Computed values

| Formula | Symmetry | Case | Method | Remark | Result |
|---|---|---|---|---|---|
| Hf-Pd-Zn compound HfPd4Zn5 | P4/mmm, tetragonal | (110) face, thickness t = 8.7 Å | DFT-HSE06 | - | WF 4.5 eV |
| magnesium silver chloride (MgAgCl3) | P-31m, trigonal | (10-10) face, thickness t = 17.0 Å | DFT (LDA) | - | calculated electronic band gap 3.0 eV |
| MoSe2Te2W | P-3m1, trigonal | Sb_W, 1 out of 6 | r2SCAN+rVV10 | - | unit-cell edge length a 3.478 Å; cell parameter along the c axis 27.12 Å; average bond length at the dopant site (6 nearest neighbors) 2.765 Å; change in cell volume per atom 2.773 % |
| indium chromium oxide (InCrO2) | R-3m, rhombohedral | (11-20) face, thickness t = 9.0 Å | DFT-r2SCAN | - | magnetic moment per atom 0.7 Bohr magnetons per atom |
| V-Rh compound V7Rh | I4/mmm, tetragonal | (100) face, thickness t = 8.4 Å | DFT-HSE06 | doubtful: it includes the strain energy of another functional's geometry | surface energy γ 2.9 J m-2 |
| CrB-type AlZr | - | Na_Zr, 1 out of 12 | DFT-HSE06 | - | mean density of states in a window of roughly ±0.4 eV centred on E_F 0.519 states/eV per atom |
| Sr-Sc-Sn compound SrScSn | - | thin film exposing the (100) face, slab thickness of about 7 Å, indexed in the ordered cell, Sc atoms nearest the surface replaced with Mn | DFT-HSE06 | - | magnetic moment per atom 1.0 Bohr magnetons per atom |
| GaIn3PSb3 (010) | Cm, monoclinic | thickness t = 4.4 Å | DFT-PBEsol | - | calculated electronic band gap 1.2 eV |
| Ta-Rh-Al compound TaRh2Al | P4/mmm, tetragonal | - | DFT-PBEsol | without LO-TO splitting | highest Γ-point phonon frequency 339 cm-1 |
| fcc Ni (110) | - | thickness t = 7.3 Å | DFT (LDA) | - | magnetic moment per atom 0.6 Bohr magnetons per atom |
| alpha-Cu3O8V2 | P-1, triclinic | Re_V, 1 out of 4 | LDA+U | - | total magnetic moment per cell 4 μB; maximum atom-resolved spin moment 0.609 μB |
| Y-Ir-Rh compound Y2Ir3Rh | R-3m, rhombohedral | Co_Rh, 1 out of 4 | DFT (LDA) | - | mean density of states in a window of roughly ±0.4 eV centred on E_F 0.812 states/eV per atom |
| Ta-Cr compound Ta2Cr | I4/mmm, tetragonal | (001) face, thickness t = 9.7 Å | HISS | - | calculated electronic band gap 0.0 eV |
| Ta-Mn-Co-Ga compound TaMnCoGa | F-43m, cubic | Ni_Co, 1 out of 8 | DFT-PBEsol | - | mean density of states in a window of roughly ±0.4 eV centred on E_F 0.579 states/eV per atom |
| cobalt hafnium silicide (Co2HfSi2) | Fmmm, orthorhombic | - | DFT-PBEsol | doubtful: it relaxed to a cell whose proportions differ from the given one's by over 8% | mean density of states in a window of roughly ±0.4 eV centred on E_F 0.550 states/eV per atom |
| Rh-Ni-Cu-Al compound Rh3Ni2CuAl6 | C2/m, monoclinic | - | DFT-PBEsol | - | V/N 13 A^3/atom |